Calculated properties

Ni5Cu (P-6m2, No. 187) (under biaxial strain of -0.75% in the (0001) plane) was studied in PBEsol, where its density of states within about 0.2 eV of the Fermi energy equals 1.651 states/eV per atom, its spin polarization near the Fermi level equals -77.19 %, its maximum site-projected spin moment equals 0.623 μ_B, its magnetocrystalline anisotropy per atom (positive favours an easy axis over an easy plane) equals -0.041 meV/atom, its volumetric magnetocrystalline anisotropy Kmc (positive for easy axis, negative for easy plane) equals -0.631 MJ/m³ and its mL (most magnetic element) equals 0.042 μ_B.